* AlMe3 adsorbed on hydroxylated wurtzite ZnO(0001), with 5.6 bridging OH per nm², adsorbed without dissociation, 0.92/nm²: r2SCAN+rVV10 (remark: partly dissociated, with a bond stretched by over 18%; the slab has an unscreened polarization field; at best metastable, as a reacted form is lower in r2SCAN+rVV10; a bond of the surface opens) shortest bond from adsorbate Al to surface Zn 2.80 Å, shortest bond from adsorbate C to surface Zn 2.08 Å, shortest bond from adsorbate Al to surface O 1.86 Å, largest change in Al-C bond length on adsorption 0.363 Å, largest change in C-H bond length on adsorption 0.010 Å